DFT results

Calculations on H6O2ICl [R3m] (-3% biaxial strain in the (0001) plane) with HSE06+D3 (remark: doubtful: two programs disagree under rVV10) yield a lattice constant c of 21.49 Å.
When unstrained GaN (P63mc) is measured, the density is 6.15 g/cm³ (298 K). When unstrained GaN (hexagonal, P63mc) is measured, a = 3.189, c = 5.186 Å. Calculations on wurtzite gallium mononitride (+1% (10-10) biaxial strain) with r2SCAN yield a lattice constant c of 5.246 Å, a density of 5.997 g/cm³, a mean distance to the nearest neighbour of 1.953 Å, a shortest distance from Ga to its first shell of neighbours of 1.953 Å, a longest distance from Ga to its first shell of neighbours of 1.971 Å and a strain normal to the (10-10) plane of -0.608 %.
Measurements on unstrained CuGaSe2 (chalcopyrite, I-42d) find a = 5.61, c = 11 Å (298 K) and a density of 5.56 g/cm³. With HSE06, we obtain for chalcopyrite CGSe (uniaxial strain ∥ [100]: +0.8%) a lattice constant c of 11.08 Å, a density of 5.442 g/cm³, a mean distance to the nearest neighbour of 2.432 Å, a shortest distance from Se to its first shell of neighbours of 2.429 Å, a longest distance from Se to its first shell of neighbours of 2.440 Å and a mean transverse strain of -0.280 %.
With r2SCAN, we obtain for AgAl3As2Te2 [P-4m2] (+1.6% (100) biaxial strain) a lattice constant c of 12.61 Å, a density of 4.535 g/cm³, a mean distance to the nearest neighbour of 2.569 Å, a shortest distance from Ag to its first shell of neighbours of 2.802 Å, a longest distance from Ag to its first shell of neighbours of 2.812 Å and a strain normal to the (100) plane of -0.999 %.